We ran r²SCAN+rVV10 on rocksalt-structured AlN with 8.33% of its cation sites taken by B and 8.33% by Y (zero stress, one Al40B4Y4N48 special quasirandom structure (SQS)) and found that its mean Bader charge of Al is 2.53 e, its mean Bader charge of Y is 1.99 e, its mean Bader charge of B is 2.25 e and its mean Bader charge of N is -2.46 e. When an O atom (bonded to 3 In and 1 Zn; 3.84 Å from the defect) at an O vacancy with one H 3.6 Å away (charge -1; as H on metal; the missing O was bonded to 3 In and 1 Ga; the metals nearest to the vacant site are Zn at 1.5 Å, Ga at 1.6 Å, In at 2.5 Å, Zn at 2.8 Å and Zn at 3.5 Å) in amorphous multicomponent oxide with In, Ga and Zn cations in a mole ratio of 3:1:2 is calculated with HSE06 on r²SCAN geometries (remark: such values missed their lab check; a learned potential made the glass; it may ionize in a larger cell; metals trap two of the electrons, and in HSE06 such forms are almost never as stable as charge +1), the quadrupole coupling C_Q of ¹⁷O is 2.34 MHz. When an In-on-Hf substitution in ferroelectric orthorhombic hafnium dioxide (charge -2, spin 1/2, about C1 symmetry, nucleus: O with 3 Hf at 2.10 to 2.17 Å and 1 In at 2.26 Å, 2.26 Å from the atom with the most spin) is calculated with DD-PBE0 on HSE06 geometries (remark: this charge is never the stable one; the electron may be partly the host's own), the isotropic ¹⁷O hyperfine coupling a is -85.8 MHz, the axial ¹⁷O hyperfine coupling b (A∥ = a + 2b) is -5.54 MHz, the quadrupole coupling eQVzz/h of ¹⁷O is -0.97 MHz and the net spin on the atom (in its Voronoi cell) is 0.056 electrons. We ran harmonic transition-state theory on r²SCAN+rVV10//rev-vdW-DF2 on cyclo[C(CH3)(SiI3)CHCHCHCH]* → (MeCp)* + SiI3* on the Sc/Si-terminated ScSi(010) surface (c < a < b setting) (remark: the same calculation in rev-vdW-DF2 missed its lab check on barriers; it probably has a faster way to split; only an estimate, as no saddle converged; a reactant or product has no intact minimum) and found that its log10 of the backward rate constant in s⁻¹ (300 °C, per site at unit coverages) is -18.2. We ran RPBE on an ordered alloy with Al on 1 of 8 In sites in indium(III) phosphide (InP) [No. 216] (In7AlP8 (F-43m), uncharged cell) and found that its mean lattice constant a (of the host's cell) is 5.954 Å. When an N dangling bond (backed by three Ga) near the interface of Al2SiO5 on GaN(0001) (1.1 Å into the GaN from interface 2, the N face, (000-1), of GaN against Al2SiO5, total charge 0, reaction: N• + H2 → N-H + H) is calculated with DFT-HSE06 (remark: one path at one site in one model; not checked against measurements), the reaction energy from separated reactants to separated products is -0.32 eV. When Hf on La's site next to Zr on La's site in hexagonal La2O3 [P-3m1] (in its lowest form at each charge) is calculated with DFT-HSE06 (remark: not checked against measurements), the transition level above valence band (0/-1) is 5.01 eV, the pressure coefficient of the transition level's height above the valence band (0/-1) is -20 meV/GPa and the pressure coefficient of the transition level's depth below the conduction band (0/-1) is 25 meV/GPa. When H in an interstitial position neighboring an Al-on-Zr substitution in monoclinic zirconium oxide (charge -1, spin 1/2, about C1 symmetry, nucleus: O with 4 Zr at 2.16 to 2.28 Å, 2.18 Å from the atom with the most spin) is calculated with DFT-HSE06 (remark: this charge is never the stable one), the isotropic ¹⁷O hyperfine coupling a is 0.83 MHz, the axial ¹⁷O hyperfine coupling b (A∥ = a + 2b) is -6.18 MHz, the net spin on the atom (in its Voronoi cell) is 0.071 electrons and the net p spin on the atom (in its PAW sphere) is 0.015 electrons. When the reaction Ir(MeCp)(cod)* → Ir(cod)* + (MeCp)* on Ir(211) precovered with 5.5 H per nm² (1.82 nm² cell, cod: 1,5-cyclooctadiene) is calculated with r²SCAN+rVV10//rev-vdW-DF2 (remark: the same calculation in rev-vdW-DF2 missed its lab check on clean surfaces' barriers; it binds differently on the clean surface; the top lies below the separated reactants or products), the energy of the transition state less that on the clean surface, both relative to the gas is 1.09 eV. When In on Ga's site next to a vacancy of Ga in β-Ga2O3 [C2/m] (charge -2, spin 1/2, on the Ga site with 4 O at a mean 1.84 Å and the Ga site with 6 O at a mean 2.00 Å, about Cs symmetry, nucleus: O with 2 Ga at 1.97 to 1.98 Å, with the most spin) is calculated with DFT-HSE06, the principal ¹⁷O hyperfine value (smallest in size) is 87.3 MHz, the principal ¹⁷O hyperfine value (middle in size) is 89.7 MHz, the principal ¹⁷O hyperfine value (largest in size) is -317 MHz and the core-polarization part of the isotropic ¹⁷O hyperfine coupling is 116 MHz. When Mg solute at the Σ13 (431)/[-111] symmetrical tilt grain boundary of fcc Cu (Cu-site substitution at the loosest site, GB area per solute 0.98 nm²) is calculated with DFT-r2SCAN (remark: this method missed its lab check), the segregation energy from a substitutional site in bulk Cu (negative if bound) is -0.76 eV. We ran optB88-vdW//rev-vdW-DF2 on the bond-breaking step RuOF4* → RuF4* + O* on zinc-precovered ruthenium (0001), 15.7 Zn nm⁻² (simulation cell of 1.02 nm² in the surface plane) (remark: the same calculation in rev-vdW-DF2 missed its lab check on clean surfaces' barriers; an adsorbed state may be short-lived; the barrier may be far too high, as the path may not begin at the reactant's lowest pose) and found that its activation barrier from the adsorbed reactant is 0.43 eV. We ran rev-vdW-DF2 on SiCl3OH adsorbed on Si-terminated tetragonal WSi2(112) precovered with 12.9 O per nm² (1.24 nm² cell) (remark: the surface itself rearranges; it may split as it lands; may include a further rebuilding of the surface) and found that its shortest bond from adsorbate O to surface Si is 1.88 Å, its O-H bond length within the adsorbate is 1.03 Å, its O-Si bond length within the adsorbate is 1.70 Å and its longest Si-Cl bond length within the adsorbate is 2.03 Å. When Ti(OiPr)4 adsorbed on hydroxylated wurtzite ZnO(0001), with 5.6 bridging OH per nm² (molecular adsorption, coverage 0.69 nm⁻²) is calculated with r²SCAN+rVV10 (remark: partly dissociated, with a bond stretched by over 18%; the slab has an unscreened polarization field; a bond of the surface opens), the net Bader charge on the adsorbate is -0.28 e and the vacuum level shift on adsorption is 0.94 eV. We ran r²SCAN+rVV10//rev-vdW-DF2 on (CH3)3CNH2* → (CH3)3CNH* + H* on Mo(110) already carrying 3.6 × 10¹⁴ PF3/cm² (simulation cell of 1.12 nm² in the surface plane) (remark: the same calculation in rev-vdW-DF2 missed its lab check on clean surfaces' barriers) and found that its activation barrier from the adsorbed reactant is 0.83 eV and its energy of the transition state less that on the clean surface, both relative to the gas is -0.20 eV. When a neutral S atom on Si's site in Si(110)-Cl surface (1.25 nm² slab cell) is calculated with HSE06-D3(BJ)//r²SCAN+rVV10 (remark: r2SCAN+rVV10 missed its lab check; includes a rearrangement of the surface; includes the strain of a crowded layer; its electronic state is in doubt; the dopant has lost some of that site's bonds), the segregation energy from the sixth atomic layer to the third atomic layer (negative if favourable) is 0.01 eV. We ran CCSD(T) with measured sublimation enthalpies and rev-vdW-DF2's formation energy of the solid on the reaction Sc(MeCp)3(g) + 3 Al(CH3)3(g) → Al3Sc(s) + 9/2 cyclo[C(CH2)CHCHCHCH](g) + 21/2 H2(g) and found that its reaction enthalpy at 298 K is 10.58 eV. We ran r²SCAN molecular dynamics on one impact of a neutral 25 eV Cl atom on bare Si(100), with buckled dimers (p(2×2)) (incident along the normal, on a line that passes 1.79 Å from Si at the top and 0.84 Å from Si 1.4 Å below the top, slab at 0 K, depths below the host's highest atom, negative above it) (remark: one trajectory, not a mean) and found that its gain in potential energy (at 32.5 fs) is 5.35 eV, its gain in potential energy (at 33.5 fs) is 5.28 eV, its gain in potential energy (at 62.6 fs) is 7.45 eV, its gain in potential energy (at 143.9 fs) is 19.15 eV, its gain in potential energy (at 282.7 fs) is 12.56 eV and its gain in potential energy (at 378.7 fs) is 11.09 eV. When Rh in an interstitial position in α-aluminium oxide [No. 167] (lowest-energy structure taken separately for each charge) is calculated with DFT-r2SCAN (remark: not checked against measurements), the relaxation volume (charge +3, Fermi level at the valence band top) is 18.7 Å³, the relaxation volume (charge +3, Fermi level at the conduction band bottom) is 42.6 Å³, the slope of the formation energy with tensile biaxial strain in the (001) plane (charge +3, Fermi level at the valence band top) is -3 meV/% and the slope of the formation energy with tensile strain under uniaxial stress along [100] (charge +3, Fermi level at the valence band top) is -1 meV/%. We ran DFT-HSE06 on a Mg-on-Al substitution neighboring a B-on-Al substitution in aluminium nitride (AlN) (charge 0, spin 1/2, about Cs symmetry, nucleus: Mg with 4 N at 2.02 to 2.12 Å, part of the defect, 3.08 Å from the atom with the most spin) and found that its quadrupole coupling eQVzz/h of ²⁵Mg is -5.65 MHz, its field-gradient asymmetry η is 0.50 and its net spin on the atom (in its Voronoi cell) is 0.000 electrons. When gaseous Hf(NiPr2)(OMe)3 (name: (diisopropylamido)trimethoxohafnium) is calculated with PBE0-D3(BJ)//ωB97X-D3(BJ) (remark: not checked against measurements), the vertical ionization energy is 7.21 eV and the adiabatic ionization energy is 6.72 eV. We ran optB88-vdW//rev-vdW-DF2 on Al(C2H5)3 adsorbed on Al-terminated Al3Ta(110) precovered with 5.7 Br per nm² (simulation cell of 1.4 nm² in the surface plane) (remark: the same calculation in rev-vdW-DF2 missed its lab check on clean surfaces; an adsorbed state may be short-lived) and found that its adsorption energy (negative if bound) is -1.37 eV. When a parallel bilayer of CdI2-type ZnBr2 on ZrS2 sliding from AbC AbC to AbC BcA stacking (stacking written from the bottom layer up, anion sites capitalized, lattice mismatch fully accommodated by strain) is calculated with DFT (LDA) (remark: not checked against measurements), the lattice constant is 3.625 Å, the change in the electrostatic potential step (vacuum above minus below) is -64.1 mV, the switchable 2D polarization (half the magnitude of the change in the vertical dipole per area) is 0.284 pC/m, the sliding barrier (out of AbC AbC stacking) is 20.16 meV per unit cell, the sliding barrier per area (out of AbC AbC stacking) is 1.771 meV/Å² and the sliding barrier (out of AbC BcA stacking) is 3.78 meV per unit cell. When a free-standing rutile (P42/mnm) TiO2(110) slab with 6 cation layers (2×1 cell, bare, Al–F codoped (1 Al for Ti, 1 F for O) per 38 Å² cell, dopants in the middle layers) is calculated with r²SCAN on r²SCAN+rVV10 geometries (remark: not checked against measurements), the solution energy (taking up corundum and HF and giving off rutile TiO2 and H2O) is -0.437 eV per Al and the magnitude of the change on doping in the vacuum-level step is 0.20 eV.